Computed values

ZrCl4/hexagonal La2O3(0001) (clean), molecularly adsorbed at 0.83 per nm²; r2SCAN+rVV10; min. d(Cl–La), adsorbate Cl to surface La 3.17 angstrom; min. d(Zr–O), adsorbate Zr to surface O 1.89 angstrom; largest Δr(Zr–Cl) upon adsorption 0.252 angstrom